Calculated properties

Task: estimate the rev-vdW-DF2//r2SCAN+rVV10 result for the reaction Cl* + H* → HCl(g) (recombinative desorption) at a threefold atom at the trench's edge and the dimer atom that it bears (In-Cl and As-H) on β2 phase of the otherwise clean InAs(001)-(2×4) surface (surface supercell of 2.96 nm²) (remark: r2SCAN+rVV10 missed its lab check on barriers).
Answer: forward activation energy 0.95 eV, Ea,rev (from adsorbed products) 0.15 eV and maximum uphill energy along the full pathway through desorption, from any state to any later one 1.05 eV

Task: estimate the G0W0@ωB97X-D3(BJ)//ωB97X-D3(BJ) result for gaseous Cu(O2CH)2 (name: bis(formato)copper) (remark: not checked against measurements).
Answer: ionization energy of occupied level 13, counted from the highest, degenerate levels grouped 14.0 eV, ionization energy of occupied level 14, counted from the highest, degenerate levels grouped 14.2 eV, ionization energy of occupied level 15, counted from the highest, degenerate levels grouped 14.4 eV, ionization energy of occupied level 16, counted from the highest, degenerate levels grouped 14.8 eV, ionization energy of occupied level 17, counted from the highest, degenerate levels grouped 15.9 eV and ionization energy of occupied level 18, counted from the highest, degenerate levels grouped 16.1 eV

Task: estimate the GGA-PBEsol result for the band of the O-H stretch of OH bonded to Si (one mode per cell) at the reacting site before the step O-SiMe3* + BCl3 → O-BCl2* + SiMe3Cl (earlier: SiMe3(NMe2) binds at O-H and loses NMe2 as HNMe2) on α-cristobalite SiO₂(101) surface with 4.9 single silanol groups per nm² (simulation cell of 1.6 nm²) (remark: not checked against measurements).
Answer: infrared intensity per cell for polarization perpendicular to the surface 30 km/mol

Task: estimate the r2SCAN ΔSCF on r2SCAN+rVV10 geometries result for a surface Cu atom (bonded to 9 Cu, and to Cl of the adsorbate; level with the adsorbate-free surface's top heavy atom; one of 3 alike) beside the adsorbed product of the step TaCl5 → TaCl4* + Cl* on bare Cu(111) surface (at a coverage of 1.14/nm²) (remark: its lab check passed, but had no case like this; the product may have lower forms).
Answer: Cu 2p3/2 core-level binding energy relative to EF (calibrated against one experimental peak) 932.61 eV, ΔBE(Cu 2p3/2) vs. the substrate peak -0.19 eV, ΔBE_initial(Cu 2p3/2) vs. substrate peak -0.30 eV and core-hole screening contribution to the Cu 2p3/2 BE shift relative to the substrate signal 0.11 eV